Task: estimate the HSE06 with spin-orbit coupling result for PdSe (space group No. 84).
Answer: difference between the direct and fundamental band gaps (HSE06+SOC) 0.39 eV and E_g(HSE06) − E_g(HSE06+SOC) -0.01 eV

Task: estimate the r²SCAN+rVV10 result for CuNb₂Te₄ (space group No. 6).
Answer: formation energy from the elements -0.45 eV/atom

Q: What does r2SCAN give for Ba₃In₂O₆ (space group No. 139)?
A: The r2SCAN high-frequency relative permittivity is 4.24.

Task: estimate the r²SCAN+rVV10 result for AgIn₃Sb₂Te₂ (space group No. 115).
Answer: volume 34.1 Å^3/atom

Q: What does r²SCAN+rVV10 give for Bi₃SbSe₆ (space group No. 8)?
A: The formation energy from the elements is -0.40 eV/atom.

Task: estimate the RPBE result for the (102) facet of Co₃Pd₅ (space group No. 123).
Answer: surface energy σ 1.41 J m⁻²

Q: What does r2SCAN give for the (103) facet of Ti₅VRh₆ (space group No. 123)?
A: The surface energy σ is 2.14 J m⁻².

Q: What does PBE0 give for SrMgHf7O16 (space group P1)?
A: The ε_∞ is 3.94, the frequency of the lowest-lying optic mode at the zone centre is 83 cm-1 and the frequency of the highest optical mode at the Γ point (LO–TO splitting included) is 819 cm-1.

Task: estimate the r2SCAN result for Pd₈Bi₂Sb (space group No. 12).
Answer: formation energy from the elements -0.29 eV/atom

Q: What does band alignment (HSE06, as a correction to r²SCAN) give for the (010) surface of La2MgTiO6 (space group P21/c)?
A: The ΔE_c relative to GaN (HSE06) is 1.01 eV, the HSE06 valence band offset (hole barrier) from GaN is 0.80 eV and the HSE06 limiting barrier height from GaN at the most stable surface is 0.80 eV.

Q: What does r²SCAN+rVV10 give for ThMo₂Ge₂C (space group No. 123)?
A: The formation energy from the elements is -0.47 eV/atom.

Q: What does HSE06 give for MgZn₂Te₃ (space group No. 9)?
A: The formation energy from the elements is -0.75 eV/atom.

Task: estimate the r2SCAN result for K3IrO4 (space group I4/mmm).
Answer: elongation of the crystal's equilibrium form 1, equilibrium crystal shape (ECS) flatness 1.415, area fraction of the dominant facet family in the Wulff shape 46 %, average surface energy γ_avg of the Wulff particle 0.42 J m⁻², formation energy at a particle size of 5 nm -1.330 eV/atom and Wulff shape sphericity Ψ 0.92

Q: What does r2SCAN give for Zr2TcRh (space group Fm-3m)?
A: The D_calc is 9.06 g/cm^3, the formation energy ΔE_cp relative to the most competing phases is 27 meV atom⁻¹, the cohesive energy E_c is 6.47 eV/atom and the total density of states (TDOS) at E_F is 0.46 per eV per atom.

Q: What does r2SCAN give for the (001) facet of Zr₄SiAs (space group No. 124)?
A: The workfunction is 4.17 eV.

Task: estimate the r2SCAN result for Mn5Ga6 (space group C2/m).
Answer: D_calc 6.96 g/cm^3, formation energy ΔE_cp relative to the most competing phases 40 meV atom⁻¹, cohesive energy E_c 3.20 eV/atom and total density of states (TDOS) at E_F 0.47 per eV per atom